Calculated properties

| compound | space group | case | functional | remark | result |
|---|---|---|---|---|---|
| Zr_Si in TaSi$_{2}$(10$\bar{1}$2) (Si termination, depth 0.4 Å) | - | - | BEEF-vdW on rescaled rev-vdW-DF2 geometries | the same calculation in rev-vdW-DF2 missed its lab check on pure metals | substitution energy E$_{sub}$ (Zr on the Si site, elemental solid reference states) 0.55 eV; E$_{segr}$ from a like site at 4.2 Å depth to this site (negative if exothermic) -1.28 eV |
| gas-phase ligand exchange Rh(EtCp)(CO)2 + Al(CH3)3 → Rh(CH3)(CO)2 + Al(EtCp)(CH3)2 | - | - | ωB97M-V//ωB97X-D3(BJ) | not checked against measurements; one step's saddle wasn't found in DFT | singlet TS enthalpy at 298 K with respect to the isolated reactants (step 1 of 2) 83.7 kJ mol⁻¹ |
| 2H-MoS2 | P63/mmc | N on S's site next to a vacancy of S, 2H polytype, at the measured lattice, charge -1, C3v symmetry, local vibrational mode: the 2nd highest of 2 | r²SCAN | may lie within the host's longitudinal optical band | mode kinetic energy fraction on the defect N 0.41; fraction of the mode's kinetic energy on a Mo atom 1.94 Å from the defect's N atom (largest fraction among 3 such atoms) 0.08; 2nd largest fractional contribution to the mode kinetic energy among the 3 Mo neighbours 1.94 Å away from the N of the defect 0.08; fraction of the mode's kinetic energy on a Mo atom 1.94 Å from the defect's N atom (3rd largest fraction among 3 such atoms) 0.08; polar angle θ of the displacement relative to c (defect N) 0 deg |
| amorphous In-Ga-Zn oxide (In:Ga:Zn = 10:1:1) | - | In atom (bonded to 5 O at 2.07 to 2.27 Å), defect-free, quenched sample 7 | LAK on r2SCAN geometries | such values missed their lab check, which had only other elements; a learned potential made the glass | ¹¹⁵In quadrupolar coupling constant C_Q 158 MHz |
| Hf$_{0.5}$Zr$_{0.5}$O$_{2}$:Sr (6.25 cat%) in the monoclinic P21/c phase with compensating V_O on 3.12% of sites | - | 0% biaxial strain relative to the polar phase's (111) plane, lowest-energy orientation for this phase, one Hf$_{15}$Zr$_{15}$Sr$_{2}$O$_{62}$ SQS cell | LDA | not checked against measurements; the monoclinic phase is strongly distorted | energy relative to the polar orthorhombic Pca2_1 film 71.8 meV per formula unit |
| perovskite SrZrO3 with 1 Zn for Sr in 8 formula units | - | stress-free, space group Pm, pseudocubic axes a ≤ b ≤ c | PBEsol on r2SCAN+rVV10 geometries | not checked against measurements | avg. Zr Born effective charge (BEC, aa component) 6.00 e; bb component of the Born effective charge tensor averaged over Zr sites 5.84 e; average dynamical effective charge of zirconium in the c direction 5.75 e; avg. O Born effective charge (BEC, aa component) -2.82 e; bb component of the Born effective charge tensor averaged over O sites -2.76 e; average dynamical effective charge of oxygen in the c direction -2.72 e |
| rutile titanium dioxide | P4$_{2}$/mnm | O vacancy paired with a Mg-for-Ti substitution, charge +1, spin 1/2, about C1 symmetry, nucleus: Ti with 6 O at 1.87 to 2.10 Å, 4.54 Å from the atom with the most spin, mean of 2 alike | DD-PBE0 on HSE06 geometries | this charge is never the stable one | A$_{iso}$(⁴⁷Ti) -0.15 MHz; axial component of the ⁴⁷Ti hyperfine tensor, (A∥ − a$_{iso}$)/2 -0.27 MHz; nuclear quadrupole coupling constant C$_{Q}$ of ⁴⁷Ti -19.2 MHz; spin density integrated over the atom's Voronoi cell 0.000 electrons |
| beta-gallium(III) oxide | C2/m | O self-interstitial paired with a Sn-for-Ga substitution, charge 0, spin 1/2, on the Ga site with 6 O at a mean 2.00 Å, about C1 symmetry, nucleus: Ga with 5 O at 1.86 to 2.01 Å, 2.01 Å from the atom with the most spin | r2SCAN on HSE06 geometries | this charge is never the stable one; the isotropic part lacks core polarization; in a test radical the isotropic part was over 25% off the all-electron value | A$_{iso}$(⁶⁹Ga) -77.0 MHz; axial hyperfine coupling constant b of ⁶⁹Ga (with A∥ = a + 2b) -1.66 MHz |
| TiSi2 | Fddd | K on Ti's site | optB86b-vdW on r2SCAN geometries | not checked against measurements | K impurity formation energy, referenced to bulk K and bulk Ti 7.04 eV |
| the reaction CH3CH2I* → CH2CH2I* + H* on Rh(111) precovered with 6.0 Cl per nm² | - | 1.01 nm² cell | r2SCAN+rVV10//rev-vdW-DF2 | the same calculation in rev-vdW-DF2 missed its lab check on clean surfaces' barriers; any barrier to entering the layer is left out; the slab's lower magnetic state isn't used | E$_{TS}$ relative to the gas-phase reactant -0.08 eV |
| diamond(111):H, one H on each outermost C | - | etch step (*C)3CH + OH(g) → (*C)3C• + H2O(g) (OH• taking H), 0.88 nm² surface cell | ωB97M-V//r2SCAN+rVV10 | r2SCAN+rVV10 missed its lab check on barriers; no saddle was found; semilocal DFT tends to lower or remove radicals' barriers | overall activation energy with desorption included, taken as the largest climb from any state to a later one 0.30 eV |
| Al(CH3)3 adsorbed on Pt(111) | - | - | RPBE//rev-vdW-DF2 | the same calculation in rev-vdW-DF2 missed its lab check; a bond is so stretched that an adsorbate may be little more than its pieces | adsorption energy ΔE$_{ads}$ (exothermic negative) -1.35 eV; energy of formation from Al(s), CH$_{4}$(g) and H$_{2}$(g) 0.75 eV |
| h-boron nitride | - | C-for-B substitution paired with a C-for-B substitution, at the measured lattice, charge +1, spin 1/2, about C2v symmetry, nucleus: C with 3 N at 1.39 Å, part of the defect and with the most spin, mean of 2 alike | r2SCAN on HSE06 geometries | - | spin density integrated over the atom's Voronoi cell 0.335 electrons |
| Ru (ruthenium) | P6$_{3}$/mmc | interstitial N paired with Mn substituting for Ru, pair at 1.78 Å in a cell of 96 lattice sites, no bridging host atoms, 3 Ru in the first shell of N | r²SCAN | - | closest N-Ru contact 1.87 Å |
| initially bare TiN(100), after 11.2 exchanges per nm² of N for 2 O | - | one impact of a neutral 25 eV Ar atom, incident along the normal, aimed at a point 0.1 Å from the highest Ti atom, on a line that passes 0.10 Å from Ti at the top and 1.69 Å from O 0.4 Å above the top, slab at 0 K, depths below the host's highest atom, negative above it | r2SCAN molecular dynamics | one trajectory, not a mean | potential energy gain after 46.7 fs 11.69 eV; potential energy gain after 63.4 fs 12.97 eV; potential energy gain after 81.5 fs 12.32 eV; potential energy gain after 98.3 fs 11.75 eV; potential energy gain after 138.9 fs 11.17 eV; potential energy gain after 517.2 fs 3.87 eV |
| rock-salt-structured SrO with Sr-site Ba substitution (1 in 16 f.u.) | - | Im-3m, σ$_{ij}$ = 0, pseudocubic a$_{pc}$ ≤ b$_{pc}$ ≤ c$_{pc}$ | r2SCAN+rVV10 | not checked against measurements | unit-cell dimension a 5.168 Å; b-axis length 5.168 Å; c lattice parameter 5.168 Å; formula unit volume V$_{fu}$ 34.51 Å^3 |
| baddeleyite-type hafnia | - | N-for-O substitution paired with a Ba-for-Hf substitution, charge +2, spin 1/2, on the O site with 3 Hf at a mean 2.08 Å, about C1 symmetry, nucleus: Hf with 7 O at 2.06 to 2.23 Å and 1 N at 2.67 Å, 2.67 Å from the atom with the most spin | r2SCAN on HSE06 geometries | the isotropic part lacks core polarization | ¹⁷⁷Hf Fermi contact hyperfine interaction 10.5 MHz; ¹⁷⁷Hf anisotropic hyperfine parameter b (A∥ = a + 2b) 2.10 MHz |
| the third transition state in the aqueous cleavage of the Si-H bond of Si(SiH3)2F-H (a cluster model of silicon) by water (helped by H3PO4) | - | 3 further explicit waters, etchant at 1 mol/L, associative path; at this point: Si-H breaks and H transfer | B3LYP-D4/C-PCM | - | r(Si–H_leaving) 1.747 Å; magnitude of the imaginary frequency ν‡ 864 cm-1 |
| gaseous MoCl4(thf)2 | - | name: tetrachlorobis(tetrahydrofuran)molybdenum | binary-encounter-Bethe (BEB) theory on Hartree-Fock orbitals with an ωB97M-V threshold | not checked against measurements; its ionization threshold is unsure | total ionisation cross section σ$_{ion}$ for 8 eV electrons 0.0204 Å²; total ionisation cross section σ$_{ion}$ for 10 eV electrons 0.228 Å²; total ionisation cross section σ$_{ion}$ for 12 eV electrons 1.12 Å²; total ionisation cross section σ$_{ion}$ for 15 eV electrons 4.95 Å²; total ionisation cross section σ$_{ion}$ for 20 eV electrons 13.2 Å²; total ionisation cross section σ$_{ion}$ for 30 eV electrons 25.7 Å² |
| ordered Hf$_{0.5}$Zr$_{0.5}$O$_{2}$ | Pc | H interstitial defect paired with an Y-for-Zr substitution, polar orthorhombic phase, Hf and Zr in alternate (001) planes, charge -1, spin 1/2, about C1 symmetry, nucleus: Zr with 7 O at 2.04 to 2.31 Å, 3.55 Å from the atom with the most spin | PBEsol on HSE06 geometries | not checked against measurements; this charge is never the stable one | e²qQ/h (⁹¹Zr) 21.3 MHz |
| diffusion of the interstitial Cl along the Σ7 (21-30) twin boundary in WC-type TaN | - | - | GGA-PBEsol | not checked against measurements; a path might leave an antisite behind; the defect's lowest form includes an antisite, and might come apart; some host atoms leave their sites in the lowest form | lowest-direction migration energy relative to bulk -0.88 eV; migration barrier in the easiest direction minus the bulk's, plus the segregation energy -9.28 eV |
| amorphous In-Ga-Zn oxide (In:Ga:Zn = 2:1:3) | - | O atom (bonded to 2 In and 1 Zn; 2.64 Å from the defect) at interstitial H (charge -1; as a hydroxyl; nearest metals Ga at 2.3 Å, Zn at 2.6 Å, Ga at 2.6 Å, In at 2.8 Å and In at 2.8 Å) | HSE06 on r2SCAN geometries | such values missed their lab check; a learned potential made the glass; metals trap two of the electrons, and in HSE06 such forms are almost never as stable as charge +1; includes a lasting rearrangement of the glass | ¹⁷O quadrupole coupling C_Q (eQV_zz/h) 6.47 MHz |
| HCHO on CO-precovered Mo(110) (12.5 CO/nm²) | - | surface cell area 1.12 nm² | rev-vdW-DF2 | this method missed its lab check on clean surfaces | adsorption energy ΔE$_{ads}$ (exothermic negative) -1.01 eV; ΔE$_{ads}$ relative to the clean surface (positive = weaker adsorption) 1.38 eV |
| WSe$_{2}$ (tungsten diselenide) | - | Se primary knock-on atom (PKA), 2H polytype, 3-fold W-coordinated, 150-atom supercell at 0 K, r2SCAN+rVV10 lattice constants, recoil along [-0.18 -0.82 1 0.12], 50° from the nearest bond direction, impact parameter 0.8 Å to the W atom 4.1 Å ahead | r2SCAN molecular dynamics | not checked against measurements; from the kinematics of one head-on collision with a free atom | kinematic threshold energy E$_{th}$ of incident Xe ions for any lasting lattice damage 52.3 eV; knock-on threshold E$_{th}$ (incident electron energy, any stable defect) 927 keV |